Simulation summary

PtRh3Al4 (Im-3m) by HISS => volume 13.3 Å³ per atom
NbTa2Fe3 (P4/mmm) by HSE06 => formation energy 0.09 eV per atom